ε-Fe2N (P-31m); r2SCAN; Fe 3d projected DOS at the Fermi level (states/eV per Fe atom): 0.61; N 2p projected DOS at the Fermi level (states/eV per N atom): 0.092
BaU$_{2}$N$_{4}$ (Fd$\bar{3}$m, no. 227); r2SCAN; U atomic magnetic moment μ(U): 0.94 μ_B; N atomic magnetic moment μ(N): -0.08 μ_B
La$_{2}$Pd$_{4}$AgSn$_{3}$ (P$\bar{4}$m2, no. 115); r2SCAN; lightness (L*): 75; a* coordinate in CIELAB color space: 1; yellowness (b*): 13; CIELAB chroma C*: 13
VRhSi (Pnma); r2SCAN; magnetic moment per atom: 0.00 μB/atom
scandium oxide bromide (Pmmn, no. 59); HSE06; theoretical minimum direct energy gap: 4.90 eV; bandgap calculated with spin–orbit coupling (SOC): 4.79 eV
CsPuCl$_{6}$ (P$\bar{3}$1c, no. 163); r2SCAN+rVV10; V/N: 33.3 Å^3/atom
Co$_{2}$NiAl$_{3}$ (P4/mmm, no. 123); r2SCAN; σ$_{abs}$/V for a small spherical nanoparticle in water at λ = 400–700 nm: 20 μm²/μm³; σ$_{abs}$/V for a small spherical nanoparticle in water at λ = 700–1350 nm: 8.5 μm²/μm³
SrPuO2(TeO3)2 (C2/m); r2SCAN+rVV10; electron effective mass m* (in-plane): 4.8 mₑ; electron effective mass for density of states calculations: 8.7 mₑ; effective density of states at the conduction band edge at 300 K: 6.4e+20 cm⁻³; separation between the lowest conduction band and the next one of the same spin: 0.14 eV; separation between the spin-up and spin-down conduction band minima: 0.44 eV; hole effective mass: 17 mₑ
La$_{2}$MgInN (P4/mmm, no. 123); r2SCAN; λ$_{dip}$ (reflectance): 720 nm; reflectance at the dip: 47 %
C$_{17}$H$_{9}$ClN$_{2}$O$_{2}$ (P$\bar{1}$, no. 2); r2SCAN+rVV10; NN C–H separation: 1.08 angstrom; NN C–O separation: 1.21 angstrom; NN C–N separation: 1.32 angstrom; first-neighbor distance r(C–C): 1.37 angstrom; NN C–Cl separation: 1.74 angstrom
Sr$_{6}$As$_{2}$PCl$_{3}$ (C2/m, no. 12); r2SCAN+rVV10; electron effective mass for density of states calculations: 1.1 mₑ; effective density of states at the conduction band edge at 300 K: 2.9e+19 cm⁻³; energy difference between the first and second conduction bands: 0.49 eV; hole effective mass: 3.0 mₑ; DOS effective mass m*$_{DOS}$ (holes): 4.5 mₑ; 300 K effective density of valence-band states N$_{V}$: 2.4e+20 cm⁻³
GdHoCu$_{2}$O$_{2}$Se$_{2}$ (P4mm, no. 99); r2SCAN; M$_{tot}$ (excl. Ho 4f): 0.00 μB per formula unit
TaW3 (Cmmm); r2SCAN; absorptive part ε$_{2}$ of the interband dielectric function averaged from 800 to 2500 nm: 37
trigonal F9 Na2 Rb3 U1 (P-3m1, no. 164); r2SCAN+U; theoretical band gap: 2.27 eV
Ca$_{2}$NiZn$_{3}$Ga$_{4}$ (P$\bar{4}$m2, no. 115); r2SCAN; 3d-projected electron count per Ni site in the occupied bands: 8.9; normalized first moment of the occupied Ni 3d projected density of states about E$_{F}$: -1.66 eV; 3d-projected electron count per Zn site in the occupied bands: 9.9; normalized first moment of the occupied Zn 3d projected density of states about E$_{F}$: -7.66 eV; 4s-projected electron count per Ga site in the occupied bands: 1.5; normalized first moment of the occupied Ga 4s projected density of states about E$_{F}$: -6.46 eV
Ni$_{5}$GaSe$_{2}$ (I4/mmm, no. 139); r2SCAN+rVV10; logarithmic volume derivative of the magnetic moment: 2.30; hydrostatic bulk modulus: 52.2 GPa